| Formula | Symmetry | Case | Theory | Dimensionless electron–phonon coupling λ_el-ph | Electronic mean free path at T = 300 K [nm] |
|---|---|---|---|---|---|
| AgPt2Si | C2/m | using the RhPt2Si cell parameters | DFT (PBEsol) | 0.300 | 10.35 |